Compound; Symmetry; Case; Theory; Surface energy [J/m²]
MnPdO4; Cmmm; (100) surface; DFT-r2SCAN; 1.19
L12 YbTl3; -; (100) surface; DFT-r2SCAN; 0.61